Calculated properties

harmonic transition-state theory on rev-vdW-DF2 predicts that the reaction CH3OH* → CH2OH* + H* on Mo(321) precovered with 6.3 I per nm² (1.11 nm² cell) (remark: this method missed its lab check on clean surfaces' barriers; the layer rearranges into a higher form than its reference, and a lower one may exist) has a log10 of the forward rate constant in s⁻¹ (200 °C) of 2.6, a log10 of the forward rate constant in s⁻¹ (300 °C) of 4.2, a log10 of the forward rate constant in s⁻¹ (400 °C) of 5.4, a log10 of the backward rate constant in s⁻¹ (300 °C, per site at unit coverages) of 4.1 and a log10 of the reaction probability per collision from the gas (300 °C, if the layer doesn't block it) of -6.5.
harmonic transition-state theory on r2SCAN+rVV10//rev-vdW-DF2 gives the reaction CH3O* → CH3* + O* on Al/Cu-terminated θ-CuAl2(101) (remark: the same calculation in rev-vdW-DF2 missed its lab check on barriers) a log10 of the forward rate constant in s⁻¹ (200 °C) of -0.7, a log10 of the forward rate constant in s⁻¹ (300 °C) of 1.8, a log10 of the forward rate constant in s⁻¹ (400 °C) of 3.6 and a log10 of the backward rate constant in s⁻¹ (300 °C, per site at unit coverages) of -11.6.
harmonic transition-state theory on r2SCAN+rVV10//rev-vdW-DF2 gives the reaction Ru(chd)(CO)3* → Ru(cyclo[CH2CHCHCHCHCH])(CO)3* + H* on Al/Ru-terminated RuAl(110) (chd: 1,3-cyclohexadiene) (remark: the same calculation in rev-vdW-DF2 missed its lab check on barriers; the barrier may be far too high, as the path may not begin at the reactant's lowest pose; the slab's lower magnetic state isn't used) a log10 of the forward rate constant in s⁻¹ (200 °C) of -4.5, a log10 of the forward rate constant in s⁻¹ (300 °C) of -1.1, a log10 of the forward rate constant in s⁻¹ (400 °C) of 1.3 and a log10 of the reaction probability per collision from the gas (300 °C) of 0.0.
harmonic transition-state theory on rev-vdW-DF2 predicts that the MoSi2(110) surface step SiBr2Cl(a) → SiBr2(a) + Cl(a) (tetragonal phase, Mo/Si-terminated) (remark: this method missed its lab check on barriers; the saddle has no imaginary mode on a rigid slab) has a log10 of the forward rate constant in s⁻¹ (200 °C) of 9.3, a log10 of the forward rate constant in s⁻¹ (300 °C) of 9.9, a log10 of the forward rate constant in s⁻¹ (400 °C) of 10.3 and a log10 of the backward rate constant in s⁻¹ (300 °C, per site at unit coverages) of 7.2.
harmonic transition-state theory on r2SCAN+rVV10//rev-vdW-DF2 gives the reaction Ta(CH3)3Cl2* → Ta(CH3)3Cl* + Cl* on Si-terminated TaSi2(10-12) precovered with 3.9 N(CH3)2 per nm² (1.53 nm² cell) (remark: the same calculation in rev-vdW-DF2 missed its lab check on clean surfaces' barriers; may be too fast, as any rise to the separated fragments isn't counted) a log10 of the forward rate constant in s⁻¹ (200 °C) of -1.8, a log10 of the forward rate constant in s⁻¹ (300 °C) of 0.6, a log10 of the forward rate constant in s⁻¹ (400 °C) of 2.3 and a log10 of the reaction probability per collision from the gas (300 °C, if the layer doesn't block it) of -12.2.
harmonic transition-state theory on rev-vdW-DF2 gives the reaction Co(tmeda)(C2H4)Cl* → Co(tmeda)Cl* + C2H4* on Co(0001) (tmeda: tetramethylethylenediamine) (remark: this method missed its lab check on barriers; a bond is so stretched that an adsorbate may be little more than its pieces; only an estimate, as no saddle converged) a log10 of the forward rate constant in s⁻¹ (200 °C) of 10.8, a log10 of the forward rate constant in s⁻¹ (300 °C) of 11.1 and a log10 of the forward rate constant in s⁻¹ (400 °C) of 11.3.
harmonic transition-state theory on optB88-vdW//rev-vdW-DF2 predicts that the reaction Ti(N(CH3)2)2Cl2* → Ti(N(CH3)2)2Cl* + Cl* on Si/Ti-terminated Ti5Si3(0001) (remark: the same calculation in rev-vdW-DF2 missed its lab check on barriers; the program warned about an electronic state; the barrier may be far too high, as the path may not begin at the reactant's lowest pose; it probably has a faster way to split) has a log10 of the forward rate constant in s⁻¹ (200 °C) of 7.3, a log10 of the forward rate constant in s⁻¹ (300 °C) of 8.2, a log10 of the forward rate constant in s⁻¹ (400 °C) of 8.9, a log10 of the backward rate constant in s⁻¹ (300 °C, per site at unit coverages) of -3.6 and a log10 of the reaction probability per collision from the gas (300 °C) of 0.0.
harmonic transition-state theory on RPBE//rev-vdW-DF2 gives RhCl(CO)2(ads) → RhCl(CO)(ads) + CO(ads) on O-covered Rh(211), initial O coverage 7.5 atoms nm⁻² (surface cell area 1.07 nm²) (remark: the layer rearranges into a higher form than its reference, and a lower one may exist; the barrier may be too high, as the path starts above the reactants' lowest state; may be too fast, as any rise to the separated fragments isn't counted) a log10 of the forward rate constant in s⁻¹ (200 °C) of 7.6, a log10 of the forward rate constant in s⁻¹ (300 °C) of 8.6 and a log10 of the forward rate constant in s⁻¹ (400 °C) of 9.3.
harmonic transition-state theory on optB88-vdW//rev-vdW-DF2 predicts that the reaction Ni(cyclo[C(CHCH3)CHCHCHCH])* → Ni* + cyclo[C(CHCH3)CHCHCHCH]* on Ni(111) (remark: the same calculation in rev-vdW-DF2 missed its lab check on barriers; an adsorbate's ring lies on the surface, and has nearly left its metal) has a log10 of the forward rate constant in s⁻¹ (200 °C) of 9.0, a log10 of the forward rate constant in s⁻¹ (300 °C) of 9.6 and a log10 of the forward rate constant in s⁻¹ (400 °C) of 10.0.
harmonic transition-state theory on r2SCAN+rVV10//rev-vdW-DF2 predicts that the reaction Ru(PhEt)(chd)* → Ru(PhEt)* + chd* on Ru(10-11) (PhEt: ethylbenzene, chd: 1,3-cyclohexadiene) (remark: the same calculation in rev-vdW-DF2 missed its lab check on barriers; an adsorbed state has a lower form, perhaps behind a barrier; only an estimate, as no saddle converged) has a log10 of the forward rate constant in s⁻¹ (200 °C) of -8.2, a log10 of the forward rate constant in s⁻¹ (300 °C) of -4.3 and a log10 of the forward rate constant in s⁻¹ (400 °C) of -1.6.
harmonic transition-state theory on rev-vdW-DF2 gives SiH(CH3)3(ads) → SiH(CH3)2(ads) + CH3(ads) on F-covered Ir(111), initial F coverage 11.6 atoms nm⁻² (surface cell area 1.03 nm²) (remark: this method missed its lab check on clean surfaces' barriers; an adsorbed state may be short-lived; only an estimate, as no saddle converged; may be too fast, as any rise to the separated fragments isn't counted) a log10 of the forward rate constant in s⁻¹ (200 °C) of 5.2, a log10 of the forward rate constant in s⁻¹ (300 °C) of 6.2 and a log10 of the forward rate constant in s⁻¹ (400 °C) of 6.9.
harmonic transition-state theory on r2SCAN+rVV10//rev-vdW-DF2 predicts that the elementary step AlH2Br* → AlH2* + Br* on D0₂₃-type ZrAl3(110) with Al termination (remark: the same calculation in rev-vdW-DF2 missed its lab check on barriers) has a log10 of the forward rate constant in s⁻¹ (200 °C) of 9.7, a log10 of the forward rate constant in s⁻¹ (300 °C) of 10.3, a log10 of the forward rate constant in s⁻¹ (400 °C) of 10.7, a log10 of the backward rate constant in s⁻¹ (300 °C, per site at unit coverages) of 10.9 and a log10 of the reaction probability per collision from the gas (300 °C) of 0.0.
harmonic transition-state theory on optB88-vdW//rev-vdW-DF2 gives the dissociation of adsorbed SiHI3 into adsorbed SiI3 and H on the Co/Si-terminated CoSi2(110) surface (remark: the same calculation in rev-vdW-DF2 missed its lab check on barriers; it probably has a faster way to split; the saddle is mainly another motion than the bond's breaking) a log10 of the forward rate constant in s⁻¹ (200 °C) of 10.3, a log10 of the forward rate constant in s⁻¹ (300 °C) of 10.7, a log10 of the forward rate constant in s⁻¹ (400 °C) of 11.0, a log10 of the backward rate constant in s⁻¹ (300 °C, per site at unit coverages) of 1.9 and a log10 of the reaction probability per collision from the gas (300 °C) of 0.0.
harmonic transition-state theory on rev-vdW-DF2 predicts that the elementary step Al(CH3CH(CH2)CH3)2(a) + CuCl(a) → Al(CH3CH(CH2)CH3)2Cl(a) + Cu(a) on Al/Cu-terminated η2-CuAl (001) (axes b < c < a) (remark: this method missed its lab check on barriers) has a log10 of the forward rate constant in s⁻¹ (200 °C, per site at unit coverages) of 9.3, a log10 of the forward rate constant in s⁻¹ (300 °C, per site at unit coverages) of 10.0, a log10 of the forward rate constant in s⁻¹ (400 °C, per site at unit coverages) of 10.4 and a log10 of the backward rate constant in s⁻¹ (300 °C, per site at unit coverages) of 10.1.
harmonic transition-state theory on RPBE//rev-vdW-DF2 gives the reaction SiClCH3* → SiCH3* + Cl* on Si/Ti-terminated C54-TiSi2(131) (axes a < b < c) a log10 of the forward rate constant in s⁻¹ (200 °C) of 11.4, a log10 of the forward rate constant in s⁻¹ (300 °C) of 11.5, a log10 of the forward rate constant in s⁻¹ (400 °C) of 11.6 and a log10 of the backward rate constant in s⁻¹ (300 °C, per site at unit coverages) of 1.9.
harmonic transition-state theory on rev-vdW-DF2 predicts that the reaction CH3C(CH2)NH2* → CH2C(CH2)NH2* + H* on Al-terminated NiAl(100) (remark: this method missed its lab check on barriers; a much lower path may exist) has a log10 of the forward rate constant in s⁻¹ (200 °C) of 0.7, a log10 of the forward rate constant in s⁻¹ (300 °C) of 2.9, a log10 of the forward rate constant in s⁻¹ (400 °C) of 4.5, a log10 of the backward rate constant in s⁻¹ (300 °C, per site at unit coverages) of 2.9 and a log10 of the reaction probability per collision from the gas (300 °C) of 0.0.